r2SCAN meta-GGA gives NaMgAlF6 (space group P-6c2) a net magnetization of 0.00 μB/atom. r²SCAN+rVV10 predicts that TlSnCl3 (space group Pnma, #62) has a net magnetization of 0.00 μB/atom. r²SCAN+rVV10 predicts that Cd2Zr3Se8 (space group R-3m, #166) has a net magnetization of 0.00 μB/atom. r2SCAN meta-GGA predicts that Ag2WS4 (space group I-42m, #121) has a net magnetization of 0.00 μB/atom. r²SCAN+rVV10 predicts that Sc2O2Se (space group I4/mmm) has a net magnetization of 0.00 μB/atom. r2SCAN meta-GGA gives Li3LaP2 (space group P-3m1, #164) a net magnetization of 0.00 μB/atom. HSE06+D3 gives InGaTeO6 (space group P42nm, #102) a net magnetization of 0.00 μB/atom. r2SCAN meta-GGA predicts that AcPd2Cd2 (space group I4/mmm, #139) has a net magnetization of 0.00 μB/atom. r2SCAN meta-GGA predicts that rock-salt ZrSe has a net magnetization of 0.00 μB/atom. r2SCAN meta-GGA predicts that Na3ZnAlO4 (space group I222, #23) has a net magnetization of 0.00 μB/atom. r2SCAN meta-GGA gives Th3Au (space group P4/mmm, #123) a net magnetization of 0.00 μB/atom. r²SCAN+rVV10 gives NbTcO6 (space group R3, #146) a net magnetization of 0.00 μB/atom. r2SCAN meta-GGA predicts that FeB-type YCu (space group Pnma, #62) has a net magnetization of 0.00 μB/atom. r2SCAN meta-GGA gives BaRe2Si2 (space group I4/mmm, #139) a net magnetization of 0.00 μB/atom. r²SCAN+rVV10 predicts that Ac2C2Te (space group C2/m) has a net magnetization of 0.00 μB/atom. r²SCAN+rVV10 gives BaAg2GeS4 (space group I-42m) a net magnetization of 0.00 μB/atom. r2SCAN meta-GGA predicts that TbThAl4 (space group F-43m) (remark: 4f moments left out) has a net magnetization of 0.00 μB/atom. r2SCAN meta-GGA predicts that Sr2MgGe2O7 (space group P-421m) has a net magnetization of 0.00 μB/atom. DFT (PBE) gives ThTc2 (space group R-3m, #166) a net magnetization of 0.00 μB/atom. rev-vdW-DF2 gives Pb7BeI16 (space group Cm) a net magnetization of 0.00 μB/atom. r²SCAN+rVV10 predicts that RbCu2Br3 (space group Cmcm) has a net magnetization of 0.00 μB/atom. r2SCAN meta-GGA predicts that Rh2O3(II)-type In2O3 has a net magnetization of 0.00 μB/atom. r²SCAN+rVV10 gives BaBeS2 (space group P21/c, #14) a net magnetization of 0.00 μB/atom. r2SCAN meta-GGA gives PbCN2 (space group Pnma, #62) a net magnetization of 0.00 μB/atom.